Calculated properties

Compound; Symmetry; Method; Result
ZnBe2I4Br2; Ibam; r2SCAN; "effective hole mass mh* along the direction of smallest mass 1.01 m0; largest principal effective mass of holes 33.67 m0; hole density-of-states effective mass 9.33 m0; separation ΔE between the top valence band and the next lower band at the hole band edge 0.17 eV; minimum energy spacing between the highest and second-highest valence bands near the band edge 0.00 eV; energy separation between the VBM and the opposite-spin valence band edge 0.00 eV"
Na3AuO; Pm-3m; a calculation of effective masses (r²SCAN on HSE06's structure, without spin-orbit coupling); "effective hole mass mh* along the direction of smallest mass 1.36 m0; largest principal effective mass of holes 1.36 m0; separation ΔE between the top valence band and the next lower band at the hole band edge 0.30 eV; minimum energy separation to the next conduction band for states near the CBM 3.91 eV; minimum energy spacing between the highest and second-highest valence bands near the band edge 0.21 eV; r2SCAN mean effective mass m* of the heavier carrier type 1.36 m0"